* Cu3VSe4 (P-43m), on the lattice of Cu3NbSe4: DFT-PBEsol mean distance to the nearest neighbour 2.370 Å, mean distance from the V site to its 4 nearest neighbours 2.351 Å
* InAlPSb (P3m1), on the lattice of GaAlPSb: DFT-PBEsol mean distance to the nearest neighbour 2.460 Å, mean distance from the In site to its 4 nearest neighbours 2.605 Å
* titanium monocarbide (Fm-3m), on the lattice of ZrC: DFT-PBEsol mean distance to the nearest neighbour 2.336 Å, mean distance from the Ti site to its 6 nearest neighbours 2.336 Å
* PtAl5 (P4/mmm), on the lattice of NiAl5: DFT (r2SCAN) mean distance to the nearest neighbour 2.696 Å, mean distance from the Pt site to its 12 nearest neighbours 2.686 Å
* IrCuGa2 (P4/mmm), on the lattice of IrCuAl2: DFT (r2SCAN) mean distance to the nearest neighbour 2.562 Å, mean distance from the Ga site to its 8 nearest neighbours 2.577 Å
* cubic cadmium(II) fluoride, +2.25% biaxial strain in the (001) plane, other dimensions held: DFT-PBEsol mean distance to the nearest neighbour 2.363 Å, shortest distance from Cd to its first shell of neighbours 2.363 Å, longest distance from Cd to its first shell of neighbours 2.363 Å
* ScInN2 (P4/mmm), +1.2% shear strain between [001] and [110]: DFT-PBEsol mean distance to the nearest neighbour 2.272 Å, shortest distance from In to its first shell of neighbours 2.272 Å, longest distance from In to its first shell of neighbours 2.300 Å
* GaAl2PSb2 (Cm), on the lattice of GaAl2PAs2: DFT-PBEsol mean distance to the nearest neighbour 2.340 Å, mean distance from the Sb site to its 4 nearest neighbours 2.514 Å